Simulation summary

crystal & space group & system & functional & volume [Å³ per atom] \\
\hline
Ti2GaC & R3m & +1% uniaxial strain along [1-100] & r2SCAN meta-GGA & 14 \\
Cd2AlIn3O8 & R-3m & - & r2SCAN meta-GGA & 13 \\
Mn3CoGa4 & P4/mmm & - & PET-OMat-S (machine-learned potential) & 13 \\
IrCuO4 & Cmmm & - & r2SCAN meta-GGA & 10 \\
Ni2AgCu5 & C2/m, no. 12 & - & r2SCAN meta-GGA & 12 \\
GaB2Sb3 & Imm2 & - & r2SCAN meta-GGA & 21 \\
Sc4C3 & I-43d, no. 220 & - & DFT (PBEsol) & 13 \\
La9Mn2Sn3 & P-3m1 & - & DFT (PBEsol) & 29 \\